According to GW (G0W0 from PBE), zinc(II) selenide has a computed Eg (direct) of 2.363 eV. When it is measured, the band gap is 2.8 eV (cubic).
According to PET-MAD-S 1.6 (machine-learned potential), Pb3HgS4 in No. 123 has an elastic constant C44 of 17.46 GPa, a Hill-averaged Poisson ratio of 0.310, a longitudinal wave velocity of the polycrystalline aggregate of 3.445 km s⁻¹, a shear sound speed (polycrystalline) of 1.808 km s⁻¹ and a θD from the mean sound velocity of 204.6 K.
At the DFT-LDA level, Cs3Tl2GaO6 in No. 12 ((010)-plane biaxial strain: +1.5%, cell clamped out of plane) shows a computed Eg (direct) of 1.201 eV.
At the r2SCAN meta-GGA level, Ga4AlAs2Sb3 in No. 44 shows an atomic volume of 26.4 A^3/atom.